Simulation summary

With r²SCAN+U, we obtain for NaBiCu2F8 (I422) a calculated minimum direct band gap of 3.29 eV and a calculated band gap with SOC of 3.08 eV.